Q: What does r2SCAN on r2SCAN+rVV10 geometries give for a surface Ti atom (bonded to 5 O, and to C of the adsorbate; 0.9 Å below the adsorbate-free surface's top heavy atom) beside the adsorbed product of the step ZnEt2 → ZnEt* + Et* on bare (110) surface of rutile TiO<sub>2</sub> (adsorption density 0.87 nm⁻²) (remark: the product may have lower forms)?
A: The Bader charge of Ti (ground state) is 2.19 e.

Task: estimate the r2SCAN on r2SCAN+rVV10 geometries result for a surface Ti atom (bonded to H and 9 Ti, and to N of the adsorbate; 0.1 Å above the adsorbate-free surface's top heavy atom) beside the adsorbed product of the step N2H4 → NHNH2* + H* (N2H4 dissociates at a bond to H) on bare Ti(0001) (coverage 0.84 per nm²) (remark: the product may have lower forms).
Answer: Bader charge of Ti (ground state) 0.60 e and Bader charge of Ti (with the core hole, counting its charge) -0.23 e

Q: What does DFT-r2SCAN give for an added Ti atom in a-Al<sub>2</sub>O<sub>3</sub> (net charge +3, mean of the cells) (remark: a learned potential made the glass)?
A: The Bader charge of Ti (at the transition state of migration) is 1.93 e, the net spin moment (at the transition state of migration) is 1 μB, the distance from Ti to its nearest atom (at the transition state of migration) is 1.85 Å and the strain energy of the glass (at the transition state of migration) is 7.06 eV.

Task: estimate the DFT-r2SCAN result for an extra Ti atom in hydrogenated amorphous silicon carbonitride (SiCN:H) with 39% H (charge +3, mean over cells' lowest sites) (remark: the glass is a bond-switching model).
Answer: Bader charge of Ti 1.79 e and net spin moment 1 μB

Q: What does DFT-r2SCAN give for an added Ti atom in a-W<sub>50</sub>Si<sub>20</sub>N<sub>30</sub> (optimized from starting points in the largest free-volume pockets, avg. over sites) (remark: a learned potential made the glass)?
A: The Bader charge of Ti (at the easiest hop's saddle) is 1.41 e, the Bader volume of Ti (at the easiest hop's saddle) is 9.4 Å³, the magnetic moment of Ti (at the easiest hop's saddle) is 0 μB and the distance from Ti to its nearest atom (at the easiest hop's saddle) is 1.99 Å.

Q: What does r2SCAN on r2SCAN+rVV10 geometries give for a surface Ti atom (bonded to 6 Si, and to C of the adsorbate; 0.1 Å below the adsorbate-free surface's top heavy atom; one of 2 alike) beside reacted CF (split into C (on Si and Ti) and F (on Ti)) on TiSi<sub>2</sub>(001) (Strukturbericht C54, clean surface) (adsorption density 0.64 nm⁻²) (remark: the thin slab distorts; the surface is metastable, as it has a lower form; other products may be lower)?
A: The Bader charge of Ti (ground state) is 1.30 e and the Bader charge of Ti (with the core hole, counting its charge) is 0.91 e.

Task: estimate the DFT-r2SCAN result for a Ti atom (bonded to 5 N at 2.02 to 2.14 Å and 1 H at 2.08 Å; bonded to the added H; in the electrode's outer plane) at H on O's site (2.0 Å into the amorphous SiO2 from the electrode's outer plane) in a stack of TiN(001)–amorphous SiO<sub>2</sub>–TiN(001) junction with O added at an areal density of 1.7 nm⁻² (remark: one small model of the interface).
Answer: Bader charge of Ti (ground state) 1.86 e

Q: What does DFT-r2SCAN give for a Ti atom (bonded to 1 C at 2.13 Å, 4 Al at 2.68 to 3.00 Å and 1 Hf at 3.19 Å; 2.9 Å from the defect's centre; in the electrode's outer plane) at F on O's site (2.7 Å into the monoclinic HfO2(001) from the electrode's outer plane) in a stack of Ti<sub>3</sub>AlC–monoclinic HfO<sub>2</sub>–Ti<sub>3</sub>AlC junction with all three layers (001)-oriented (remark: one small model of the interface; atoms move off their sites; the stack's own moments are left out)?
A: The Bader charge of Ti (ground state) is 0.95 e.

Q: What does r2SCAN on r2SCAN+rVV10 geometries give for a Ti atom (in Cl3Ti; bonded to 3 Cl, and to 3 O of the surface) of the adsorbed product of the step O-H* + TiCl4 → O-TiCl3* + HCl on hydroxylated MgO(111), with 13.1 bridging OH per nm² (coverage 1.09 per nm²) (remark: the product may have lower forms; less sure, as electrons probably drifted into a level that the hole pulls down)?
A: The Bader charge of Ti (with the core hole, counting its charge) is 1.90 e and the adsorbate's gain of Bader electrons with the core hole (which overstates the charge transfer) is 0.61.

Task: estimate the r2SCAN on r2SCAN+rVV10 geometries result for a Ti atom (in C9H21O3Ti; bonded to 3 O, and to 3 O of the surface) of the adsorbed product of the step O-H* + Ti(OiPr)4 → O-Ti(OiPr)3* + iPrOH on OH-terminated amorphous Ta<sub>2</sub>O<sub>5</sub> (4.7 OH nm⁻²) (adsorption density 0.79 nm⁻²) (remark: one small patch, and a learned potential made the glass; the surface is metastable, as it has a lower form; the product may have lower forms).
Answer: Bader charge of Ti (ground state) 2.29 e, Bader charge of Ti (with the core hole, counting its charge) 2.08 e and adsorbate's gain of Bader electrons with the core hole (which overstates the charge transfer) 0.38

Task: estimate the DFT-r2SCAN result for Ti substituting for Hf in amorphous Hf<sub>41</sub>Si<sub>11</sub>N<sub>48</sub> (unweighted average over sites) (remark: a learned potential made the glass).
Answer: Bader charge of Ti 1.69 e, Bader volume of Ti 9.9 Å³, magnetic moment of Ti 0 μB and distance from Ti to its nearest atom 2.01 Å

Q: What does r2SCAN on r2SCAN+rVV10 geometries give for a Ti atom (bonded to 4 Br, and to 3 O of the surface) of intact adsorbed TiBr4 on bare alpha-Al<sub>2</sub>O<sub>3</sub> (0001) (adsorption density 0.73 nm⁻²) (remark: partly dissociated, with a bond stretched by over 18%; less sure, as electrons probably drifted into a level that the hole pulls down)?
A: The Bader charge of Ti (with the core hole, counting its charge) is 1.73 e and the adsorbate's gain of Bader electrons with the core hole (which overstates the charge transfer) is 0.61.